Simulation summary

- α-cristobalite SiO2(101) surface with 4.9 single silanol groups per nm², C atom (in a molecule with no bond to the surface; bonded to 3 H and O) of intact adsorbed SiMe3(OMe), coverage 0.61 per nm²: r²SCAN on r²SCAN+rVV10 geometries Q_Bader of C (ground state) 0.43 e, atoms-in-molecules (AIM) charge on C with the core vacancy present and its charge counted -0.59 e, Bader electron gain ΔN of the adsorbate in response to core ionization (overestimates the transferred charge) 0.06
- a-InZnO (In:Zn = 1:1), Zn atom (bonded to 4 O; to 5 O without the defect; 2.03 Å from the defect) at interstitial H (charge -1; as a hydroxyl; nearest metals Zn at 2.0 Å, In at 2.4 Å, In at 2.7 Å, In at 2.7 Å and In at 3.0 Å): r²SCAN (remark: such values missed their lab check; a learned potential made the glass; metals trap two of the electrons, and in HSE06 such forms are almost never as stable as charge +1) electric quadrupole interaction constant C_Q(⁶⁷Zn) 26.3 MHz, asymmetry η_Q of the quadrupole coupling tensor 0.63